Simulation summary

When NH₃ adsorbed on the MeCp-precovered Ru(0001) surface (1.9 MeCp/nm²) (supercell area of 1.59 nm²) is calculated with rev-vdW-DF2 (remark: this method missed its lab check on clean surfaces; the clean surface's cell may differ in width), the adsorption energy penalty vs. the clean surface (positive = weaker binding) is 0.34 eV.